HSE06@PBE gives S_Se (q = 0) in ordered ZnS0.5Se0.5 [P-4m2] (simulation box of 32 atoms) a calculated largest energy gap near the Fermi level of 2.522 eV and a calculated ε(lowest unoccupied) − ε(highest occupied) of 2.522 eV.